Within DFT-PBEsol, Al2CTe (space group P-4m2) is found to have an elastic constant C13 of 65.14 GPa, an elastic constant C33 of 143.9 GPa, an elastic constant C44 of 47.89 GPa, a Poisson's ratio (Hill average) of 0.306, a longitudinal speed of sound in a polycrystal of 5.854 km/s and a transverse speed of sound in a polycrystal of 3.096 km/s. Within DFT-r2SCAN, MgSSeZn (space group R3m) ((10$\bar{1}$0)-plane biaxial strain: -1.5%) (remark: without LO-TO splitting) is found to have a highest zone-center phonon frequency of 396 cm-1. Within DFT-PBEsol, AsPd$_{2}$Te (space group P$\bar{6}$m2) is found to have a volume of 19.1 Å³/atom. ordered Sn$_{0.6}$Ge$_{0.4}$S$_{2}$ (space group P$\bar{3}$m1) ((0001)-plane biaxial strain: -1.6%) was studied in vdW-DF3-opt1, where its energy relative to the unstrained cell equals 5.646 meV/atom and its mean in-plane stress, positive in tension equals -2.648 GPa. BaNa$_{4}$P$_{2}$ (space group R$\bar{3}$m) was studied in DFT-HSE06 (remark: without LO-TO splitting), where its highest zone-center phonon frequency equals 248 cm-1. BaCuRh$_{2}$ (space group R$\bar{3}$m) was studied in rev-vdW-DF2, where its computed band gap equals 0.00 eV. AgScO2 (space group R-3m) was studied in DFT-r2SCAN, where its density of states within about 0.2 eV of the Fermi level equals 0.848 states/eV per atom and its mean Fermi velocity equals 1.941 10⁵ m/s. Within PET-OMAD-S (machine-learned potential), CaCuZn (space group Imma) is found to have a bulk modulus of 58 GPa.